First-principles data

[r²SCAN on HSE06 geometries] alpha-Al2O3 (R-3c), Mg on Al's site next to Y on Al's site, charge +1, spin 1, about C1 symmetry, nucleus: O with 2 Al at 1.91 to 1.93 Å, 1 Mg at 2.00 Å, 1 Y at 2.12 Å and 1 O at 2.16 Å, 2.62 Å from the atom with the most spin: quadrupole coupling eQVzz/h of ¹⁷O = -4.70 MHz, net spin on the atom (in its Voronoi cell) = 0.318 electrons
[r²SCAN on HSE06 geometries] baddeleyite-type hafnium dioxide, defect pair of tungsten substituting for hafnium and aluminum substituting for hafnium, charge -2, spin 3/2, about C1 symmetry, nucleus: O with 3 Hf at 2.14 to 2.27 Å and 1 W at 2.20 Å, 2.2 Å from the atom with the most spin: quadrupole coupling eQVzz/h of ¹⁷O = -1.10 MHz, net spin on the atom (in its Voronoi cell) = 0.087 electrons
[HSE06] baddeleyite (zirconium oxide), defect pair of silicon substituting for zirconium and silicon substituting for zirconium, charge +1, spin 1/2, about C1 symmetry, nucleus: O with 2 Si at 1.66 to 1.88 Å and 1 Zr at 2.37 Å, 4.26 Å from the atom with the most spin (remark: the sign means little, as η is near 1): quadrupole coupling eQVzz/h of ¹⁷O = -4.26 MHz, field-gradient asymmetry η = 0.93
[DD-PBE0 on HSE06 geometries] wurtzite ZnO (P63mc), Os on Zn's site, charge +1, spin 3/2, about Cs symmetry, nucleus: O with 3 Zn at 1.95 to 2.07 Å and 1 Os at 1.96 Å, 1.96 Å from the atom with the most spin, mean of 2 alike (remark: the ground state is unsure; the sign means little, as η is near 1): quadrupole coupling eQVzz/h of ¹⁷O = -1.65 MHz